Simulation summary

crystal, symmetry, functional, result
rhombohedral CeMo6S8, "R-3, rhombohedral", r2SCAN, "Ce 5d orbital occupancy per atom 1.7; Ce 4f orbital occupancy per atom 1.2; cerium 4f band centre (filled states only, Fermi level at zero) -0.48 eV; Mo 4d orbital occupancy per atom 5.2; molybdenum 4d band centre (filled states only, Fermi level at zero) -2.63 eV; S 3p orbital occupancy per atom 4.5"
orthorhombic Sr3Mg2Au3Sn, "Amm2, orthorhombic", r2SCAN, "Au 5d orbital occupancy per atom 9.8; gold 5d band centre (filled states only, Fermi level at zero) -4.76 eV; Sn 5s orbital occupancy per atom 1.8; tin 5s band centre (filled states only, Fermi level at zero) -7.06 eV; Sn 5p orbital occupancy per atom 3.8; tin 5p band centre (filled states only, Fermi level at zero) -1.96 eV"
C7H13FeNO9, P-1, r2SCAN+U+rVV10, C 2p orbital occupancy per atom 2.2; occupied C 2p band center relative to the valence band maximum -6.27 eV; O 2p orbital occupancy per atom 4.9; occupied O 2p band center relative to the valence band maximum -5.16 eV
NaAg(CO3)2, R-3, r2SCAN, Ag 4d orbital occupancy per atom 9.2; occupied Ag 4d band center relative to the valence band maximum -3.41 eV; C 2p orbital occupancy per atom 1.4; occupied C 2p band center relative to the valence band maximum -6.29 eV; O 2p orbital occupancy per atom 4.7; occupied O 2p band center relative to the valence band maximum -3.54 eV